DFT results

| Crystal | System | Theory | Remark | Result |
|---|---|---|---|---|
| amorphous InGaO_x (In/Ga = 1/2) | H on metal at an O vacancy holding one H (charge -1; with two electrons trapped on metals) | LAK on r2SCAN geometries | such values missed their lab check, which had only other elements; a learned potential made the glass; some sites may ionize in a larger cell; some sites aren't minima in HSE06; some sites include a lasting rearrangement of the glass; most sites are probably less stable than at charge +1 | magnitude of the ²H quadrupole coupling constant C_Q (e²qQ/h), mean of 3 sites bonded to 2 In 0.059 MHz; average absolute quadrupolar coupling constant C_Q of H-2, 7 sites bonded to 1 In and 1 Ga 0.071 MHz |
| amorphous Ga-Zn oxide (Ga:Zn = 1:1) | H on metal at an O vacancy holding two H (charge 0) | LAK on r2SCAN geometries | such values missed their lab check, which had only other elements; a learned potential made the glass; some sites include a lasting rearrangement of the glass | site-averaged ²H NMR quadrupolar coupling magnitude C_Q (16 sites) 0.074 MHz; min abs(C_Q) for ²H over 16 sites 0.038 MHz; maximum magnitude of the ²H quadrupolar coupling constant C_Q over 16 sites 0.105 MHz; site-to-site variation in the absolute ²H quadrupole coupling constant C_Q (1σ, 16 sites) 0.019 MHz |
| amorphous InZnO_x (In/Zn = 1/2) | hydroxyl's H at an O vacancy holding two H (charge +2) | LAK on r2SCAN geometries | such values missed their lab check, which had only other elements; a learned potential made the glass | site-averaged ²H NMR quadrupolar coupling magnitude C_Q (7 sites) 0.240 MHz; min abs(C_Q) for ²H over 7 sites 0.185 MHz; maximum magnitude of the ²H quadrupolar coupling constant C_Q over 7 sites 0.297 MHz; site-to-site variation in the absolute ²H quadrupole coupling constant C_Q (1σ, 7 sites) 0.044 MHz |
| amorphous In-Zn oxide (In:Zn = 2:1) | H on metal at an O vacancy holding two H (charge 0) | LAK on r2SCAN geometries | such values missed their lab check, which had only other elements; a learned potential made the glass; some sites aren't minima in HSE06; some sites include a lasting rearrangement of the glass | site-averaged ²H NMR quadrupolar coupling magnitude C_Q (16 sites) 0.058 MHz; min abs(C_Q) for ²H over 16 sites 0.036 MHz; maximum magnitude of the ²H quadrupolar coupling constant C_Q over 16 sites 0.078 MHz; site-to-site variation in the absolute ²H quadrupole coupling constant C_Q (1σ, 16 sites) 0.011 MHz; magnitude of the ²H quadrupole coupling constant C_Q (e²qQ/h), mean of 10 sites bonded to 2 In 0.055 MHz; average absolute quadrupolar coupling constant C_Q of H-2, 3 sites bonded to 1 In and 1 Zn 0.066 MHz |
| amorphous InGaO_x (In/Ga = 1/1) | hydroxyl's H at an O vacancy holding two H (charge +2) | HSE06 on r2SCAN geometries | such values missed their lab check, which had only other elements; a learned potential made the glass; some sites aren't minima in HSE06 | site-averaged ²H NMR quadrupolar coupling magnitude C_Q (8 sites) 0.242 MHz; min abs(C_Q) for ²H over 8 sites 0.191 MHz; maximum magnitude of the ²H quadrupolar coupling constant C_Q over 8 sites 0.284 MHz; site-to-site variation in the absolute ²H quadrupole coupling constant C_Q (1σ, 8 sites) 0.034 MHz |
| amorphous In-Ga-Zn-O (In:Ga:Zn = 1:3:6) | H on metal at an O vacancy holding one H (charge +1) | r2SCAN | such values missed their lab check, which had only other elements; a learned potential made the glass; some sites include a lasting rearrangement of the glass | site-averaged ²H NMR quadrupolar coupling magnitude C_Q (24 sites) 0.060 MHz; min abs(C_Q) for ²H over 24 sites 0.025 MHz; maximum magnitude of the ²H quadrupolar coupling constant C_Q over 24 sites 0.088 MHz; site-to-site variation in the absolute ²H quadrupole coupling constant C_Q (1σ, 24 sites) 0.017 MHz; average absolute quadrupolar coupling constant C_Q of H-2, 10 sites bonded to 1 Ga and 1 Zn 0.065 MHz; magnitude of the ²H quadrupole coupling constant C_Q (e²qQ/h), mean of 7 sites bonded to 2 Zn 0.060 MHz |
| amorphous GaZnO_x (Ga/Zn = 1/2) | H on metal at an O vacancy holding one H (charge -1; with two electrons trapped on metals) | r2SCAN | such values missed their lab check, which had only other elements; a learned potential made the glass; some sites may ionize in a larger cell; some sites include a lasting rearrangement of the glass; most sites are probably less stable than at charge +1 | magnitude of the ²H quadrupole coupling constant C_Q (e²qQ/h), mean of 3 sites bonded to 1 Zn 0.070 MHz; magnitude of the ²H quadrupole coupling constant C_Q (e²qQ/h), mean of 9 sites bonded to 2 Zn 0.056 MHz |